Relaxed structures from a DFT study of these cases:
- an O vacancy with added S near the interface of amorphous SiO2 on amorphous InGaZnO4
- an O vacancy near the interface of amorphous SiO2 on amorphous InGaZnO4

They can include metastable forms and reference structures, such as a clean host or a free molecule. Learned potentials proposed many of the starting structures, and made any amorphous part.

A periodic cell (Ga20In20O149SSi35Zn20, charge +2), relaxed in HSE06:
245
Lattice="11 0 0 0 11 0 0 0 26.3236" pbc="T T T"
Si 9.382 10.014 0.048
O 6.438 4.431 0.091
O 7.695 9.925 0.153
O 9.899 0.48 0.269
O 6.958 1.769 0.35
O 4.594 2.461 0.479
Zn 8.994 2.05 0.581
Zn 0.324 5.844 0.597
O 1.51 7.519 0.565
Ga 6.334 0.087 0.715
S 3.072 3.02 0.68
O 2.396 10.76 0.795
In 5.38 5.989 1.023
O 9.387 5.99 1.034
O 6.715 7.507 1.056
O 10.014 9.018 1.199
In 8.627 7.609 1.939
Ga 0.845 8.643 2.027
O 8.962 3.167 2.151
O 0.868 4.7 2.17
In 2.002 1.078 2.299
O 6.001 10.714 2.454
O 4.385 5.37 2.676
Zn 4.564 9.388 2.815
Ga 10.559 3.585 2.885
O 2.66 8.457 2.901
Zn 2.632 4.357 2.982
O 0.754 10.253 3.107
O 0.358 1.958 3.196
O 5.934 2.791 3.163
O 10.836 7.452 3.152
Zn 7.806 2.427 3.466
O 3.497 10.952 3.462
O 3.011 2.575 3.644
O 8.088 8.522 3.713
Ga 5.593 4.463 3.838
Zn 3.58 7.021 3.885
Zn 7.355 10.28 3.872
O 7.017 5.598 3.976
In 5.038 1.193 4.108
Zn 0.528 5.923 4.169
Ga 2.184 9.863 4.226
O 8.529 0.792 4.25
O 5.082 8.165 4.315
In 10.614 0.612 4.642
O 10.257 4.424 4.554
O 2.418 5.65 4.58
In 9.85 8.215 4.847
Zn 6.796 7.357 4.946
O 6.118 10.829 5.285
O 1.701 0.519 5.447
Ga 2.562 2.137 5.382
O 4.758 4.542 5.474
In 8.326 4.877 5.484
O 7.236 3.088 5.557
O 2.597 8.955 5.73
O 10.602 9.827 5.746
O 8.615 6.898 5.88
O 4.284 1.859 5.995
O 0.218 6.944 6.026
Zn 5.027 9.281 6.045
O 10.1 1.804 6.326
Ga 3.123 4.942 6.271
In 7.943 1.247 6.408
O 1.839 3.526 6.379
Zn 10.842 3.591 6.423
Ga 1.761 7.644 6.692
Ga 5.599 3.477 6.794
O 6.253 7.922 6.972
O 9.457 4.744 7.311
O 2.931 6.406 7.311
In 2 10.502 7.33
O 8.179 10.47 7.414
Ga 9.982 6.585 7.481
O 6.636 4.873 7.629
Zn 10.042 9.85 7.638
O 4.198 10.118 7.61
O 6.138 1.802 7.654
Ga 4.519 0.922 7.763
O 3.986 3.933 7.926
Ga 7.539 8.83 7.932
O 2.74 1.291 8.164
O 9.249 8.112 8.229
O 1.537 8.638 8.253
Zn 10.35 1.647 8.44
Zn 5.731 6.591 8.419
O 8.486 2.211 8.463
Ga 2.381 3.042 8.492
O 0.314 10.985 8.5
Ga 7.942 3.999 8.662
O 0.391 6.143 8.717
O 0.54 3.247 8.781
In 2.292 6.934 9.432
Ga 6.795 1.466 9.452
O 4.332 7.605 9.457
O 6.859 9.105 9.627
O 5.011 0.675 9.707
Ga 10.77 4.701 9.656
In 4.756 9.569 9.823
O 6.611 3.294 9.94
Zn 4.817 4.059 9.896
O 8.941 4.929 9.918
Zn 0.889 9.652 10.082
O 3.113 3 10.27
O 6.283 6.111 10.416
O 3.475 5.538 10.574
O 2.835 10.115 10.769
O 7.648 0.698 10.859
O 10.276 10.364 10.89
In 8.334 9.669 10.986
In 3.112 1.111 11.054
O 1.378 7.976 11.089
Ga 7.924 5.839 11.236
O 0.526 4.991 11.309
Ga 4.775 6.701 11.331
O 9.742 2.501 11.434
Zn 2.338 4.26 11.54
O 8.947 7.297 11.677
Ga 10.56 0.904 11.907
In 7.728 2.605 11.884
O 1.259 1.607 12.009
O 4.768 8.49 12.004
O 5.687 2.496 12.336
In 0.127 6.915 12.37
Zn 10.544 3.845 12.595
O 7.582 4.615 12.566
In 2.696 8.908 12.751
O 7.585 9.486 12.897
O 3.585 1.134 13.098
O 4.567 5.706 13.053
O 2.197 6.86 13.373
O 9.913 0.043 13.463
Si 5.106 1.535 13.538
O 2.456 4.172 13.463
Ga 5.762 9.186 13.517
O 5.919 0.133 13.64
O 10.209 5.5 13.622
Zn 8.51 7.878 13.574
O 10.405 8.385 13.713
O 1.362 10.135 13.732
Zn 7.89 0.17 13.949
In 5.956 4.22 13.902
Si 3.122 5.624 13.888
In 1.895 2.075 14.032
O 8.221 2.094 14.031
O 10.849 2.704 14.126
Si 10.842 9.874 14.166
O 6.612 7.716 14.378
O 4.084 9.214 14.465
O 5.125 2.536 14.774
Si 9.473 2.564 14.978
Si 9.753 5.459 15.174
O 8.646 6.651 15.384
O 9.088 4.037 15.533
O 6.369 5.278 15.534
O 3.444 5.652 15.463
Si 6.995 6.714 15.608
O 10.409 10.029 15.737
O 2.041 1.983 16.003
Si 4.066 9.676 16.038
O 0.044 5.701 16.087
O 9.76 1.569 16.21
O 5.404 10.56 16.24
O 7.917 10.818 16.335
O 2.763 10.503 16.46
Si 9.526 0.032 16.637
O 4.373 3.727 17.034
Si 3.593 5.115 16.988
O 6.663 7.391 17.028
O 4.229 8.42 17.015
Si 2.46 0.958 17.14
Si 6.535 0.19 17.176
O 6.302 1.776 17.351
O 2.088 4.952 17.58
Si 0.596 5.569 17.584
Si 5.261 7.49 17.83
Si 4.949 2.512 17.895
O 4.452 6.106 17.943
O 3.786 1.396 17.977
O 1.291 0.799 18.245
O 0.63 7.091 18.15
O 9.861 10.814 18.187
O 10.591 4.654 18.477
O 6.585 10.515 18.64
Si 10.915 0.704 19.051
O 10.19 2.132 19.249
O 5.723 8.102 19.263
O 5.338 3.082 19.366
O 2.653 8.319 19.445
Si 1.277 7.477 19.562
Si 10.382 3.648 19.72
Si 5.946 9.621 19.814
O 1.643 6.085 20.275
O 4.451 10.086 20.259
O 0.176 0.02 20.486
O 0.264 8.371 20.45
Si 4.76 3.844 20.641
O 3.157 3.885 20.626
O 0.666 3.678 20.683
O 9.141 4.099 20.683
O 5.224 5.396 20.732
Si 3.39 8.973 20.735
Si 1.837 4.693 21.024
O 6.839 9.72 21.147
Si 0.641 9.71 21.293
O 4.108 7.775 21.58
O 2.235 9.693 21.61
Si 5.05 6.506 21.887
O 5.203 3.053 21.976
O 6.55 6.953 22.24
Si 8.897 3.896 22.259
O 7.755 2.803 22.527
O 1.837 5.109 22.592
O 10.9 9.673 22.713
Si 6.84 10.268 22.678
O 6.143 0.727 22.771
Si 6.27 2.314 22.901
O 8.956 7.885 22.885
O 10.251 3.465 23.045
O 8.449 5.279 23.013
O 8.408 10.468 23.072
O 4.392 5.755 23.193
Si 7.832 6.777 23.158
Si 9.502 9.332 23.393
Si 2.954 5.252 23.72
O 6.144 9.255 23.707
O 3.118 3.702 24.276
O 5.932 2.75 24.445
Si 10.561 3.613 24.619
O 2.982 0.953 24.846
O 2.455 6.342 24.821
O 7.429 6.781 24.759
Si 2.393 2.456 24.999
O 0.795 2.59 24.986
O 9.741 9.266 24.987
O 2.791 9.144 25.137
O 10.806 5.107 25.172
O 9.141 3.264 25.39
In 6.223 8.48 25.541
In 8.482 5.236 25.721
Si 2.729 7.635 25.774
Si 3.257 10.587 25.785
Si 5.998 2.908 26.022
O 4.884 10.389 26.101
O 4.284 7.4 26.291

A periodic cell (Ga20In20O149SSi35Zn20, charge +1, net moment 1 μB), relaxed in HSE06:
245
Lattice="11 0 0 0 11 0 0 0 26.3236" pbc="T T T"
Si 9.328 10.043 0.083
O 7.639 9.919 0.187
O 4.683 3.716 0.307
O 9.773 0.518 0.379
O 6.751 1.84 0.368
Zn 8.871 2.122 0.575
Zn 0.419 5.767 0.619
O 1.551 7.458 0.56
Ga 6.282 0.111 0.708
S 2.657 2.93 0.748
O 2.232 10.574 0.78
In 5.377 5.737 0.876
O 9.509 6.045 0.962
O 6.661 7.386 1.077
O 9.995 9.017 1.183
In 8.593 7.573 1.884
Ga 0.86 8.654 1.975
O 8.963 3.172 2.189
In 1.948 1.015 2.259
O 0.838 4.766 2.315
O 5.995 10.747 2.467
O 4.393 5.407 2.686
Zn 4.573 9.384 2.789
Ga 10.557 3.567 2.938
O 2.67 8.451 2.889
Zn 2.67 4.335 2.955
O 10.867 7.477 3.14
O 0.739 10.241 3.123
O 5.939 2.802 3.189
O 0.379 1.962 3.272
O 3.475 10.946 3.428
Zn 7.799 2.425 3.49
O 3.042 2.569 3.662
O 8.089 8.513 3.677
Ga 5.579 4.483 3.83
Zn 3.621 6.994 3.809
Zn 7.35 10.277 3.857
O 7.021 5.593 4.007
In 5.004 1.204 4.093
Zn 0.552 5.92 4.115
Ga 2.191 9.834 4.208
O 8.526 0.786 4.268
O 5.085 8.189 4.321
O 10.242 4.422 4.601
O 2.436 5.665 4.595
In 10.611 0.598 4.664
In 9.859 8.204 4.808
Zn 6.8 7.369 4.91
O 6.12 10.85 5.283
Ga 2.545 2.135 5.37
O 1.697 0.512 5.465
O 4.764 4.534 5.487
In 8.319 4.886 5.505
O 7.24 3.087 5.596
O 2.59 8.965 5.738
O 10.564 9.815 5.757
O 8.619 6.917 5.888
O 4.262 1.839 6.013
O 0.219 6.944 6.026
Zn 5.035 9.291 6.036
Ga 3.12 4.946 6.25
O 10.092 1.796 6.35
In 7.924 1.227 6.402
O 1.843 3.517 6.406
Zn 10.832 3.592 6.415
Ga 1.77 7.631 6.678
Ga 5.605 3.473 6.796
O 6.248 7.923 6.977
O 9.449 4.751 7.34
O 2.929 6.391 7.325
In 1.998 10.497 7.328
Ga 9.982 6.598 7.471
O 8.163 10.48 7.465
Zn 10.029 9.843 7.64
O 4.207 10.114 7.617
O 6.133 1.797 7.665
O 6.63 4.875 7.651
Ga 4.511 0.924 7.76
O 3.997 3.917 7.94
Ga 7.535 8.82 7.935
O 2.737 1.268 8.222
O 9.243 8.109 8.256
O 1.548 8.629 8.252
Zn 10.349 1.641 8.428
Zn 5.728 6.586 8.411
O 8.482 2.207 8.484
Ga 2.378 3.037 8.478
O 0.308 10.971 8.507
Ga 7.948 3.998 8.665
O 0.382 6.149 8.728
O 0.538 3.238 8.795
Ga 6.806 1.46 9.45
In 2.292 6.926 9.424
O 4.335 7.599 9.466
Ga 10.767 4.699 9.65
O 6.851 9.088 9.636
O 5.017 0.671 9.721
In 4.753 9.568 9.802
Zn 4.814 4.052 9.876
O 8.941 4.905 9.947
O 6.612 3.288 9.953
Zn 0.889 9.639 10.066
O 3.107 3.004 10.273
O 6.288 6.111 10.426
O 3.475 5.54 10.58
O 2.837 10.104 10.773
O 7.649 0.693 10.872
O 10.279 10.341 10.903
In 3.115 1.106 11.024
In 8.331 9.662 10.972
O 1.38 7.97 11.091
Ga 7.924 5.835 11.243
O 0.526 4.985 11.31
Ga 4.777 6.702 11.326
O 9.747 2.487 11.449
Zn 2.341 4.262 11.539
O 8.952 7.29 11.682
Ga 10.564 0.887 11.904
In 7.732 2.618 11.87
O 1.264 1.585 12.008
O 4.764 8.482 12.021
O 5.703 2.495 12.353
In 0.125 6.908 12.363
Zn 10.555 3.834 12.595
O 7.584 4.617 12.581
In 2.697 8.906 12.744
O 7.582 9.482 12.889
O 3.594 1.126 13.079
O 4.57 5.702 13.059
O 2.198 6.858 13.378
O 9.921 0.035 13.471
Si 5.107 1.529 13.541
O 2.458 4.171 13.466
Ga 5.761 9.182 13.523
O 10.213 5.49 13.621
Zn 8.512 7.879 13.57
O 5.922 0.128 13.659
O 10.407 8.375 13.719
O 1.368 10.121 13.751
Zn 7.898 0.178 13.903
In 5.953 4.213 13.903
Si 3.125 5.623 13.889
In 1.907 2.064 14.017
O 8.229 2.093 14.036
O 10.861 2.696 14.133
Si 10.845 9.863 14.175
O 6.622 7.715 14.384
O 4.088 9.212 14.484
O 5.109 2.531 14.778
Si 9.484 2.554 14.982
Si 9.763 5.453 15.172
O 8.653 6.64 15.389
O 9.11 4.029 15.545
O 6.373 5.274 15.536
O 3.45 5.658 15.466
Si 7.004 6.709 15.61
O 10.406 10.014 15.745
O 2.071 1.982 15.988
O 0.06 5.714 16.074
Si 4.073 9.672 16.056
O 9.764 1.553 16.212
O 5.411 10.552 16.265
O 7.922 10.799 16.385
O 2.771 10.501 16.485
Si 9.531 0.019 16.651
O 4.37 3.73 17.031
Si 3.604 5.126 16.992
O 6.674 7.391 17.029
O 4.233 8.417 17.037
Si 2.474 0.97 17.14
Si 6.538 0.185 17.204
O 6.311 1.776 17.348
O 2.101 4.992 17.591
Si 0.6 5.585 17.577
Si 5.277 7.49 17.842
Si 4.962 2.521 17.892
O 4.479 6.1 17.95
O 3.798 1.405 17.984
O 1.294 0.845 18.237
O 0.598 7.102 18.158
O 9.891 10.803 18.197
O 10.604 4.642 18.444
O 6.561 10.533 18.682
Si 10.924 0.727 19.05
O 10.155 2.136 19.233
O 5.743 8.1 19.274
O 5.372 3.104 19.35
O 2.632 8.26 19.481
Si 1.216 7.483 19.586
Si 10.391 3.651 19.698
Si 5.928 9.617 19.846
O 1.489 6.092 20.335
O 4.417 10.045 20.267
O 0.222 8.431 20.437
O 0.219 0.068 20.489
O 3.174 3.99 20.493
O 0.697 3.623 20.633
Si 4.768 3.868 20.615
O 9.168 4.165 20.648
O 5.297 5.395 20.762
Si 3.373 8.924 20.764
Si 1.825 4.682 21
O 6.792 9.72 21.195
Si 0.636 9.745 21.302
O 4.096 7.73 21.609
O 2.224 9.66 21.63
O 5.117 3.034 21.949
Si 5.059 6.477 21.935
Si 8.893 3.952 22.22
O 6.536 6.982 22.308
O 7.692 2.912 22.426
O 1.875 5.014 22.578
O 10.894 9.747 22.72
Si 6.817 10.308 22.719
O 6.136 0.776 22.762
O 8.966 7.971 22.84
Si 6.242 2.368 22.875
O 10.232 3.461 22.979
O 8.514 5.354 22.993
O 8.395 10.541 23.05
O 4.398 5.681 23.209
Si 7.868 6.848 23.164
Si 9.488 9.414 23.393
Si 2.963 5.145 23.739
O 6.155 9.325 23.795
O 3.092 3.606 24.298
O 5.961 2.822 24.406
Si 10.597 3.468 24.554
O 0.79 2.38 24.778
O 2.441 6.258 24.804
O 7.548 6.869 24.765
O 3.007 0.857 24.899
Si 2.38 2.355 25.029
O 9.709 9.366 24.987
O 2.81 9.047 25.102
O 10.919 4.941 25.175
O 9.182 3.168 25.315
In 8.705 5.271 25.602
In 6.207 8.417 25.596
Si 2.757 7.544 25.752
Si 3.194 10.479 25.82
Si 6.058 3.141 25.967
O 4.312 7.286 26.233
O 4.802 10.317 26.229
O 6.908 4.498 26.313

A periodic cell (Ga20In20O149SSi35Zn20), relaxed in HSE06:
245
Lattice="11 0 0 0 11 0 0 0 26.3236" pbc="T T T"
O 4.708 10.263 0.033
Si 9.319 10.019 0.128
O 7.654 9.999 0.177
O 6.751 1.833 0.316
O 4.717 3.758 0.392
O 9.866 0.481 0.602
Zn 8.81 2.149 0.554
Zn 0.498 5.602 0.593
O 1.626 7.311 0.564
Ga 6.221 0.131 0.711
S 1.817 2.705 0.679
O 1.999 10.301 0.691
In 5.466 5.689 0.929
O 9.606 5.957 0.918
O 6.75 7.346 1.095
O 10.002 8.94 1.124
In 0.778 0.701 1.636
In 8.704 7.462 1.917
Ga 0.985 8.517 1.973
O 9.051 3.155 2.17
Zn 2.861 3.96 2.352
O 0.968 4.776 2.402
O 6.075 10.779 2.47
O 4.327 5.395 2.682
Zn 4.624 9.435 2.827
O 2.69 8.466 2.873
Ga 10.632 3.582 2.966
O 10.874 7.41 3.109
O 0.638 10.145 3.087
O 6.02 2.829 3.179
O 0.365 1.93 3.307
O 3.569 10.945 3.428
Zn 7.854 2.455 3.487
O 8.154 8.525 3.632
O 3.328 2.812 3.768
Zn 3.651 6.997 3.767
Zn 7.407 10.293 3.848
Ga 5.5 4.458 3.85
O 6.991 5.563 3.958
In 4.996 1.256 4.052
Zn 0.69 5.891 4.104
Ga 2.209 9.987 4.122
O 8.561 0.82 4.271
O 5.134 8.201 4.303
O 10.273 4.443 4.606
In 10.619 0.656 4.781
Zn 6.83 7.368 4.843
In 9.91 8.198 4.798
O 2.419 6.119 4.957
Ga 2.577 2.209 5.286
O 6.178 10.905 5.279
O 1.708 0.589 5.432
O 4.795 4.627 5.542
In 8.323 4.912 5.477
O 7.243 3.115 5.638
O 2.551 9.056 5.672
O 8.581 6.943 5.839
O 10.541 9.839 5.76
O 4.273 1.865 6.032
Zn 5.072 9.334 5.996
O 0.185 6.993 6.077
Ga 3.155 4.983 6.322
In 7.868 1.21 6.39
O 10.056 1.855 6.4
O 1.854 3.56 6.386
Zn 10.84 3.638 6.456
Ga 1.893 7.548 6.502
Ga 5.609 3.478 6.798
O 6.228 7.948 6.99
O 9.423 4.788 7.343
In 1.999 10.471 7.272
O 2.998 6.407 7.453
Ga 10.009 6.618 7.506
O 8.178 10.494 7.492
Zn 10.042 9.809 7.644
O 4.235 10.127 7.598
Ga 4.496 0.945 7.738
O 6.133 1.8 7.689
O 6.595 4.885 7.703
Ga 7.524 8.833 7.927
O 3.99 3.894 7.954
O 2.722 1.242 8.242
O 1.56 8.607 8.174
O 9.218 8.106 8.274
Zn 10.324 1.625 8.43
Zn 5.684 6.608 8.389
O 8.47 2.22 8.533
Ga 2.367 3.017 8.467
O 0.314 10.968 8.483
Ga 7.94 4.014 8.667
O 0.526 3.237 8.782
O 0.363 6.143 8.774
In 2.281 6.966 9.399
Ga 6.803 1.475 9.467
O 4.345 7.628 9.515
O 6.848 9.118 9.633
O 5.011 0.691 9.737
Ga 10.763 4.682 9.674
In 4.75 9.598 9.764
Zn 4.803 4.079 9.861
O 6.598 3.301 9.981
O 8.937 4.884 9.978
Zn 0.908 9.644 10.01
O 3.091 3.015 10.274
O 6.293 6.135 10.444
O 3.478 5.56 10.585
O 2.838 10.108 10.772
O 7.647 0.711 10.905
In 8.338 9.676 10.94
O 10.29 10.343 10.882
In 3.127 1.112 11.007
O 1.373 7.987 11.092
Ga 7.922 5.847 11.247
O 0.527 4.976 11.332
Ga 4.775 6.73 11.32
O 9.764 2.492 11.466
Zn 2.356 4.286 11.538
O 8.967 7.291 11.685
In 7.744 2.667 11.85
Ga 10.577 0.883 11.886
O 1.274 1.573 12.013
O 4.753 8.49 12.063
O 5.729 2.507 12.389
In 0.123 6.908 12.351
Zn 10.576 3.828 12.621
O 7.59 4.643 12.604
In 2.695 8.912 12.732
O 7.572 9.483 12.855
O 3.612 1.133 13.073
O 4.572 5.712 13.076
O 2.195 6.864 13.388
O 9.933 0.033 13.455
O 2.461 4.178 13.472
Ga 5.759 9.19 13.539
Si 5.117 1.537 13.561
O 10.218 5.492 13.631
Zn 8.512 7.895 13.557
O 5.929 0.133 13.691
O 10.406 8.373 13.72
Zn 7.908 0.207 13.778
O 1.374 10.114 13.773
In 5.949 4.223 13.908
Si 3.126 5.631 13.896
In 1.923 2.064 14.005
O 8.242 2.101 14.037
O 10.877 2.689 14.16
Si 10.845 9.861 14.174
O 6.654 7.745 14.411
O 4.096 9.216 14.522
O 5.103 2.539 14.799
Si 9.491 2.547 14.994
Si 9.772 5.452 15.18
O 8.667 6.636 15.419
O 6.372 5.293 15.542
O 3.447 5.662 15.48
O 9.128 4.025 15.562
Si 7.02 6.72 15.627
O 10.386 10.008 15.739
O 2.113 1.993 15.975
O 0.079 5.719 16.073
Si 4.078 9.679 16.086
O 9.75 1.539 16.226
O 5.407 10.57 16.31
O 2.771 10.504 16.517
O 7.919 10.771 16.485
Si 9.526 0.004 16.669
Si 3.617 5.135 17.004
O 6.684 7.399 17.05
Si 2.491 0.988 17.139
O 4.385 3.741 17.054
O 4.24 8.434 17.085
Si 6.534 0.186 17.259
O 6.325 1.784 17.389
O 2.115 5.009 17.614
Si 0.604 5.567 17.577
Si 4.972 2.529 17.913
Si 5.291 7.496 17.867
O 3.808 1.414 17.999
O 4.495 6.104 17.966
O 1.301 0.909 18.226
O 0.562 7.061 18.21
O 9.942 10.775 18.203
O 10.615 4.592 18.409
O 6.509 10.551 18.749
Si 10.944 0.735 19.045
O 10.121 2.112 19.237
O 5.756 8.088 19.309
O 5.362 3.104 19.381
O 2.598 8.166 19.54
Si 1.148 7.452 19.646
Si 10.371 3.631 19.677
Si 5.889 9.606 19.894
O 4.363 9.981 20.303
O 3.153 4.107 20.407
O 0.167 8.468 20.431
O 0.285 0.096 20.481
O 1.333 6.099 20.491
O 0.677 3.592 20.617
Si 4.728 3.876 20.625
O 9.117 4.18 20.564
O 5.353 5.362 20.829
Si 3.341 8.846 20.811
Si 1.785 4.661 21.026
O 6.725 9.727 21.261
Si 0.627 9.761 21.302
O 4.061 7.657 21.663
O 2.197 9.595 21.673
O 4.947 2.998 21.965
Si 5.054 6.429 22.003
Si 8.791 3.994 22.131
O 7.526 3.033 22.337
O 6.489 7.02 22.407
O 1.911 4.84 22.62
O 10.862 9.813 22.702
O 6.087 0.816 22.796
Si 6.777 10.353 22.769
Si 6.134 2.416 22.885
O 10.102 3.427 22.863
O 8.52 5.416 22.906
O 8.932 8.052 22.869
O 8.363 10.622 23.036
O 4.406 5.577 23.245
Si 7.872 6.887 23.186
Si 9.46 9.505 23.387
Si 2.991 4.996 23.793
O 6.17 9.388 23.894
O 0.774 2.238 24.373
O 5.911 2.883 24.414
Si 10.578 3.345 24.404
O 3.102 3.487 24.419
O 2.469 6.128 24.833
O 7.625 6.863 24.793
O 2.944 0.741 24.96
Si 2.267 2.229 25.007
O 9.733 9.544 24.973
O 10.915 4.806 25.076
O 2.866 8.913 25.069
O 9.213 3.004 25.231
In 8.785 5.198 25.557
In 6.241 8.373 25.645
Si 2.825 7.423 25.752
Si 3.119 10.346 25.847
Si 6.032 3.187 25.992
O 4.391 7.205 26.211
O 7.018 4.463 26.293

A periodic cell (Ga20In20O149SSi35Zn20), relaxed in HSE06:
245
Lattice="11 0 0 0 11 0 0 0 26.3236" pbc="T T T"
Si 9.355 10.039 0.097
O 7.67 9.929 0.209
O 9.822 0.499 0.423
O 6.806 1.864 0.379
Zn 8.982 2.15 0.536
O 4.74 3.743 0.452
Zn 0.492 5.691 0.603
O 1.59 7.43 0.56
Ga 6.319 0.143 0.707
S 1.699 2.804 0.671
O 2.285 10.476 0.812
In 5.455 5.723 0.888
O 9.596 6.005 0.917
O 6.73 7.365 1.092
O 10.044 8.987 1.151
In 8.687 7.523 1.883
Ga 0.899 8.635 1.968
O 9.142 3.139 2.187
Zn 2.936 4.011 2.244
In 1.9 0.945 2.254
O 1.003 4.834 2.411
O 6.008 10.767 2.461
O 4.346 5.383 2.683
Zn 4.574 9.388 2.767
O 2.661 8.437 2.895
Ga 10.711 3.587 2.981
O 10.877 7.471 3.135
O 0.74 10.248 3.117
O 6.017 2.808 3.199
Zn 7.873 2.435 3.407
O 3.481 10.917 3.419
O 0.544 2.04 3.534
O 3.183 2.533 3.518
O 8.134 8.526 3.634
Ga 5.563 4.468 3.827
Zn 3.643 6.966 3.775
Zn 7.375 10.28 3.835
O 7.012 5.58 3.95
In 5.014 1.206 4.052
Zn 0.7 5.933 4.084
O 8.544 0.805 4.246
Ga 2.197 9.828 4.22
O 5.116 8.195 4.274
O 10.282 4.481 4.6
In 10.615 0.6 4.713
Zn 6.817 7.378 4.836
In 9.874 8.174 4.819
O 2.418 6.11 4.981
Ga 2.504 2.163 5.203
O 6.144 10.866 5.268
O 1.725 0.5 5.456
O 4.747 4.545 5.477
In 8.349 4.913 5.452
O 7.247 3.133 5.637
O 2.635 8.971 5.748
O 10.572 9.806 5.747
O 8.549 6.941 5.857
O 4.215 1.844 5.95
Zn 5.035 9.295 6.002
O 0.169 6.981 6.099
O 1.842 3.525 6.308
Ga 3.14 4.942 6.323
In 7.891 1.228 6.375
O 10.062 1.818 6.364
Zn 10.832 3.611 6.401
Ga 1.879 7.493 6.55
Ga 5.621 3.49 6.774
O 6.207 7.94 6.987
O 9.415 4.774 7.337
In 1.994 10.447 7.305
O 8.176 10.476 7.428
O 2.974 6.342 7.488
Ga 9.999 6.604 7.528
O 6.104 1.801 7.643
Zn 10.036 9.802 7.625
O 4.233 10.131 7.603
Ga 4.471 0.953 7.68
O 6.569 4.893 7.698
O 3.975 3.859 7.919
Ga 7.514 8.832 7.908
O 2.714 1.231 8.232
O 1.553 8.585 8.197
O 9.206 8.104 8.272
Zn 10.316 1.618 8.397
Zn 5.684 6.613 8.409
O 8.45 2.212 8.489
Ga 2.357 2.997 8.464
O 0.296 10.953 8.491
Ga 7.936 4.016 8.642
O 0.521 3.231 8.752
O 0.351 6.14 8.793
Ga 6.771 1.481 9.439
In 2.279 6.95 9.428
O 4.338 7.63 9.52
O 6.843 9.135 9.613
O 4.997 0.702 9.721
Ga 10.762 4.662 9.673
Zn 4.791 4.068 9.844
In 4.744 9.606 9.752
O 6.587 3.303 9.955
O 8.934 4.867 9.966
Zn 0.896 9.633 10.026
O 3.08 3.01 10.262
O 6.306 6.153 10.442
O 3.497 5.545 10.588
O 2.834 10.106 10.77
O 7.639 0.72 10.864
In 8.326 9.696 10.93
O 10.285 10.339 10.897
In 3.132 1.109 11.009
O 1.376 7.981 11.105
Ga 7.931 5.838 11.242
O 0.532 4.962 11.328
Ga 4.786 6.728 11.326
O 9.765 2.483 11.459
Zn 2.362 4.277 11.542
O 8.979 7.274 11.689
In 7.742 2.651 11.836
Ga 10.582 0.88 11.896
O 1.279 1.572 12.016
O 4.757 8.488 12.064
O 5.728 2.503 12.376
In 0.124 6.9 12.359
Zn 10.572 3.822 12.617
O 7.596 4.627 12.59
In 2.7 8.908 12.741
O 7.577 9.488 12.848
O 3.615 1.131 13.074
O 4.582 5.711 13.078
O 2.203 6.856 13.391
O 9.935 0.032 13.466
O 2.473 4.171 13.473
Zn 8.516 7.898 13.548
Ga 5.763 9.192 13.535
Si 5.122 1.537 13.555
O 10.227 5.484 13.634
O 5.936 0.134 13.684
O 10.409 8.371 13.726
Zn 7.913 0.198 13.819
O 1.377 10.112 13.774
In 5.963 4.221 13.905
Si 3.136 5.625 13.9
In 1.927 2.062 14.012
O 8.247 2.101 14.034
O 10.88 2.687 14.155
Si 10.849 9.858 14.181
O 6.665 7.753 14.412
O 4.099 9.217 14.518
O 5.112 2.54 14.793
Si 9.495 2.548 14.991
Si 9.78 5.452 15.184
O 8.675 6.637 15.416
O 6.38 5.297 15.534
O 3.456 5.652 15.483
O 9.132 4.026 15.561
Si 7.029 6.723 15.626
O 10.394 10.009 15.747
O 2.107 1.987 15.984
O 0.085 5.719 16.078
Si 4.084 9.684 16.083
O 9.761 1.544 16.222
O 5.407 10.586 16.293
O 7.92 10.79 16.449
O 2.773 10.5 16.515
Si 9.529 0.011 16.667
Si 3.622 5.133 17.012
Si 2.487 0.98 17.147
O 4.392 3.74 17.072
O 6.695 7.395 17.051
O 4.26 8.441 17.079
Si 6.538 0.195 17.242
O 6.323 1.789 17.395
O 2.119 5.007 17.618
Si 0.609 5.574 17.584
Si 4.968 2.525 17.934
Si 5.302 7.499 17.868
O 3.803 1.41 18.005
O 4.497 6.111 17.965
O 1.297 0.885 18.234
O 0.579 7.074 18.204
O 9.922 10.788 18.206
O 10.611 4.612 18.419
O 6.53 10.541 18.721
Si 10.935 0.735 19.052
O 10.135 2.126 19.235
O 5.767 8.093 19.309
O 5.353 3.084 19.41
O 2.611 8.212 19.517
Si 1.177 7.469 19.636
Si 10.361 3.646 19.685
Si 5.915 9.615 19.883
O 4.393 10.003 20.297
O 3.139 4.045 20.448
O 0.19 8.462 20.439
O 0.255 0.092 20.491
O 1.402 6.11 20.461
O 0.657 3.629 20.637
O 9.093 4.174 20.562
Si 4.719 3.856 20.657
O 5.309 5.36 20.827
Si 3.353 8.881 20.796
Si 1.79 4.671 21.04
O 6.77 9.758 21.233
Si 0.631 9.763 21.311
O 4.057 7.681 21.645
O 2.211 9.634 21.655
O 4.969 3.005 22.007
Si 5.041 6.449 21.989
Si 8.791 4.003 22.139
O 7.546 3.023 22.377
O 6.49 7.023 22.355
O 1.907 4.892 22.631
O 10.882 9.787 22.721
O 6.115 0.812 22.812
O 8.93 8.037 22.812
Si 6.813 10.353 22.755
Si 6.153 2.41 22.925
O 10.125 3.481 22.856
O 8.499 5.421 22.906
O 8.395 10.61 23.052
Si 7.857 6.897 23.162
O 4.401 5.633 23.257
Si 9.472 9.463 23.389
Si 2.975 5.085 23.81
O 6.194 9.353 23.837
O 0.808 2.321 24.349
Si 10.606 3.423 24.397
O 5.919 2.858 24.461
O 3.103 3.599 24.48
O 2.456 6.251 24.817
O 7.604 6.882 24.77
O 3.016 0.854 24.974
Si 2.279 2.31 25.025
O 9.703 9.393 24.976
O 10.948 4.881 25.074
O 2.862 9.028 25.095
O 9.23 3.103 25.223
In 8.783 5.239 25.549
In 6.253 8.419 25.633
Si 2.802 7.53 25.763
Si 3.232 10.45 25.843
Si 6.063 3.185 26.035
O 4.358 7.276 26.247
O 4.845 10.313 26.24
O 7.008 4.503 26.293
